Task: estimate the r²SCAN result for TiWO5 in P-1.
Answer: E_f -2.73 eV atom⁻¹